First-principles data

bare Rh(111), surface Rh atom (bonded to 9 Rh, and to Al of the adsorbate; level with the adsorbate-free surface's top heavy atom) beside intact adsorbed AlHMe2, coverage 1.01 per nm² by r2SCAN ΔSCF on r2SCAN+rVV10 geometries (remark: its lab check passed, but had no case like this; at best metastable, as a reacted form is lower) -> Fermi-referenced Rh 3d5/2 XPS binding energy calibrated to a single measured peak 306.82 eV, ΔE$_{B}$(Rh 3d5/2) relative to the substrate line -0.40 eV, Rh 3d5/2 XPS shift due to initial-state effects, measured from the substrate's own peak -0.54 eV, final-state (screening) contribution to the Rh 3d5/2 binding energy shift from the substrate line 0.14 eV
ZnMe2 adsorbed on hydroxylated wurtzite ZnO(0001), with 5.6 bridging OH per nm², molecularly adsorbed at 0.92 per nm² by ωB97M-V//r2SCAN+rVV10 (remark: not checked against measurements; the slab has an unscreened polarization field; at best metastable, as a reacted form is lower in r2SCAN+rVV10; a bond of the surface opens) -> adsorption energy, defined as E(adsorbate/surface) − E(surface) − E(free adsorbate) -0.95 eV
interstitial O in amorphous In-Ga oxide (In:Ga = 1:5), at a site where it rests at charge 0 as a peroxide ion, with O bonded to Ga at 1.97 Å, Ga at 2.01 Å, and O bonded to Ga at 1.92 Å, Ga at 2.02 Å by HISS (remark: a learned potential made the glass; not checked against measurements, and a related check on crystals missed; a single hole may be bound too weakly; one site in one model) -> effective Hubbard correlation energy U of the defect -1.74 eV
GeO$_{2}$ (amorphous), reaction Ge-O + HF → Ge-F + H-O of one molecule with one Ge-O bond, single site chosen for a low-energy product: bond length 1.77 Å, Ge under attack with 4 O neighbors, departing O with 2 Ge neighbors and a bond angle of 114° by r2SCAN on r2SCAN+rVV10 geometries (remark: not checked against measurements; a learned potential made the glass) -> initial-state energy (molecule next to the bond) referenced to the free gas and the bare glass -0.28 eV
bare non-crystalline InGaZnO$_{4}$, C atom (bonded to 3 H and Si; one of 3 alike) of intact adsorbed SiMe3(NMe2), adsorbed at a surface density of 0.86 × 10¹⁴ per cm² by r2SCAN ΔSCF on r2SCAN+rVV10 geometries (remark: not checked against measurements; one small patch, and a learned potential made the glass) -> C 1s core-level shift (CLS) from the C site with 3 H and one Si as nearest neighbors in an isolated DMATMS molecule 0.32 eV, ΔBE_initial(C 1s) vs. C bonded to 3 H and Si in SiMe3(NMe2)(g) 1.34 eV, C 1s final-state shift relative to C bonded to 3 H and Si in gas-phase DMATMS -1.02 eV
hexagonal SiC (4H, P6₃mc) containing 7.6×10²⁰ Al atoms/cm³ in place of 1.56% of the C atoms, ordered array of neutral impurities on hexagonal (h) sites, 4 nearest-neighbor Si, pure host's r2SCAN lattice, local symmetry 3m, spin-orbit coupling neglected by LAK on r2SCAN geometries (remark: not checked against measurements; another form is close in energy, and other methods may prefer it) -> magnetic moment per dopant atom 1 μ_B, μ(Al) 0.15 μ_B, magnetic moment on the nearest neighbors of Al 0.20 μ_B
gas-phase reaction cyclo[C(CHCH2)CHCHCHCHCH] → cyclo[C(CCH2)CHCHCHCHCH] + H by a collision-limit estimate on ωB97M-V//PBE0-D3(BJ) with Lindemann falloff (remark: not checked against measurements) -> log10 of an upper bound on the rate constant in s⁻¹ at 300 °C, in 100 Pa of N$_{2}$ -21.9
an isolated pair of neutral P and Hf atoms, lowest electronic state found, head-on collision, by centre-of-mass energy by scalar-relativistic CCSD(T) (remark: not checked against measurements; lacks spin-orbit coupling, which matters here; less sure, as one determinant describes the pair poorly) -> distance of closest approach r$_{0}$ at E = 30 eV 1.313 Å
anion dissociation (Mg(CF$_{3}$)Cl⁻ → Mg(CF$_{3}$)⁻ + Cl, gas phase) by ωB97M-V//ωB97X-D3(BJ) (remark: not checked against measurements) -> dissociation energy at 0 K 4.29 eV
reaction CH$_{2}$CHCCH$_{2}$* + O* → CH$_{2}$CHCCH* + OH* on the Mo(110) surface by optB88-vdW//rev-vdW-DF2 (remark: the same calculation in rev-vdW-DF2 missed its lab check; a lower path, on which other bonds change too, may exist) -> E$_{act}$ vs. separately adsorbed reactants 1.66 eV
bare, unpassivated NiSi(010) (space group No. 62, Pnma setting, b shortest), Cl atom (in Cl3Si; bonded to Si; one of 2 alike) of reacted SiCl4 (split into Cl3Si (on Ni and Si) and Cl (on Si)), adsorbed at a surface density of 0.89 × 10¹⁴ per cm² by PBEsol ΔSCF on r2SCAN+rVV10 geometries (remark: not checked against measurements; the thin slab distorts; the surface is metastable, as it has a lower form; other products may be lower) -> chemical shift of the chlorine 2p3/2 binding energy relative to chlorine bonded to silicon in SiCl$_{4}$ vapour, corrected by adding the work function of the adsorbate-free surface -2.39 eV
C (Fd-3m), Cd on C's site, charge +1, 3 unpaired electrons, no free-carrier scattering by HSE06 (partly with r2SCAN force constants) + T-matrix and Boltzmann transport (remark: the same calculation in r2SCAN missed its lab check on dopants that give free carriers; leaves out scattering by the defect's spin or reorientation; rough, as it's largely extrapolated to long waves; from a small supercell, whose images affect the defect strongly) -> lattice thermal conductivity at 300 K for a defect concentration of 1 × 10²¹ cm⁻³ 124 W/m·K
clean Ru(0001) single-crystal surface, ordered monolayer of the phosphonic acid C6H7O3P (R-PO(OH)2 → RPO3* + H2, R = phenyl), molecular coverage 3.17 nm⁻², 1 per periodic cell by rev-vdW-DF2 (remark: this kind of calculation missed its lab check) -> monolayer thickness (top atom of the uncoated surface to top atom of the molecules, excluding H) 7.1 Å
hydroxylated alpha-Al$_{2}$O$_{3}$ (0001) surface with 15.3 bridging OH groups per square nanometre, reaction O-AlMe(OiPr)* → O-AlHMe* + Me2C=O (β-hydride elimination; following O-H* + AlMe2(OiPr) → O-AlMe(OiPr)* + CH4; the grafted Al is bonded to one O and one OH of the surface), 1.37 nm² slab cell by rev-vdW-DF2//r2SCAN+rVV10 (remark: not checked against measurements; a lower path may exist) -> barrier height 2.23 eV, barrier for the back reaction of the adsorbed products 0.48 eV, maximum uphill energy along the full pathway through desorption, from any state to any later one 2.35 eV
NiAl (Pm$\bar{3}$m), unsupported (110) film with a thickness of 1.82 nm, made, 9 atomic planes, ordered array of 8.6 O adatoms per nm² on the upper surface by DFT-r2SCAN (remark: this method missed its lab check on elements' work functions) -> average work function of the top and bottom surfaces 5.26 eV
a-InGaZnO (In:Ga:Zn = 1:4:1), O atom (neighbours Ga at 1.80 Å (which has 3 O), Ga at 1.86 Å (4 O), In at 2.60 Å (6 O); 2.96 Å from the defect) at an O vacancy (charge +1; the missing O was bonded to 1 In and 2 Ga; nearest metals Ga at 1.8 Å, Ga at 1.9 Å, In at 2.2 Å, Ga at 3.0 Å and Ga at 3.2 Å) by DFT-r2SCAN (remark: a learned potential made the glass; this form is never the stable one in HSE06) -> s-projected atomic spin population (PAW sphere) 0.003 electrons, p spin population ρ$_{p}$ inside the atom's PAW sphere 0.067 electrons